Computed values

- Hf2 O15 Pb5 Zr3 (space group R3m): MACE-MPA-0 (machine-learned potential) C44 43.38 GPa, Hill-averaged Poisson ratio 0.307, longitudinal sound velocity vl (polycrystalline) 4.831 km s⁻¹, vt (polycrystal) 2.548 km s⁻¹, ΘD (elastic) 343.4 K
- ScPb2BiO6 (space group P4/mmm): optB86b-vdW (remark: doubtful: it includes the strain energy of another functional's geometry) formation energy -1.76 eV per atom
- O6 Si2 Sn1 (space group C222): GGA-PBE (remark: doubtful) directional harmonic mean hole mass ⟨1/mh*⟩⁻¹ 1.976 m0
- Cd1 O2 Sn1 (space group Aem2): rev-vdW-DF2 formation energy -1.19 eV per atom